First-principles data

At the DFT (PBEsol) level, PdAuAgSn₂ (space group P3m1) (on the lattice of PdAuCuSn2) shows a density of electronic states g(E) within roughly 0.2 eV on either side of the Fermi level of 0.291 states/eV per atom, an intraband plasma frequency ω_p (isotropic average) of 5.927 eV, an ab-plane unscreened plasma frequency of 6.525 eV, a ħω_p,c of 4.498 eV, a directionally averaged resistivity–mean free path product of 13.71 10⁻¹⁶ Ω m² and a resistivity–mean free path product in the basal plane of 11.69 10⁻¹⁶ Ω m².
At the DFT (PBEsol) level, NiAs-type SnCu (+1.2% biaxial strain in the (10-10) plane) shows a density of electronic states g(E) within roughly 0.2 eV on either side of the Fermi level of 0.333 states/eV per atom, an average electron speed at the Fermi level of 11.46 10⁵ m/s, a strain-induced change in total energy of 2.323 meV/atom and an average in-plane stress (tensile positive) of 1.650 GPa.
According to DFT-LDA, B19 VPt (space group Pmma) has a density of electronic states g(E) within roughly 0.2 eV on either side of the Fermi level of 0.989 states/eV per atom and an average electron speed at the Fermi level of 3.136 10⁵ m/s.
At the r2SCAN meta-GGA level, Ni3In2Ag (space group P6/mmm) shows a density of electronic states g(E) within roughly 0.2 eV on either side of the Fermi level of 0.759 states/eV per atom, an intraband plasma frequency ω_p (isotropic average) of 5.135 eV, an ab-plane unscreened plasma frequency of 4.167 eV, a ħω_p,c of 6.661 eV, a directionally averaged resistivity–mean free path product of 9.681 10⁻¹⁶ Ω m² and a resistivity–mean free path product in the basal plane of 12.09 10⁻¹⁶ Ω m².
According to DFT-LDA, PdAuO₂ (space group R-3m) has a density of electronic states g(E) within roughly 0.2 eV on either side of the Fermi level of 0.607 states/eV per atom and an average electron speed at the Fermi level of 3.793 10⁵ m/s.
According to optPBE-vdW, LaPdGeC (space group P4/nmm) has a density of electronic states g(E) within roughly 0.2 eV on either side of the Fermi level of 0.404 states/eV per atom.
At the WC level, Mg₂ScSn (space group P4/mmm) (+1.2% biaxial strain in the (001) plane) shows a density of electronic states g(E) within roughly 0.2 eV on either side of the Fermi level of 0.387 states/eV per atom, an average electron speed at the Fermi level of 6.271 10⁵ m/s, a strain-induced change in total energy of 2.726 meV/atom and an average in-plane stress (tensile positive) of 1.661 GPa.
At the DFT (PBEsol) level, Ru₃CdAl₄ (space group Pmmm) shows a density of electronic states g(E) within roughly 0.2 eV on either side of the Fermi level of 0.315 states/eV per atom, a polycrystalline shear modulus in the Voigt-Reuss-Hill approximation of 84.39 GPa, a VRH Young's modulus of 218.6 GPa, a ν (Hill average) of 0.295, a speed of sound (longitudinal, polycrystalline) of 6.122 km/s and a v_t (polycrystal) of 3.300 km/s.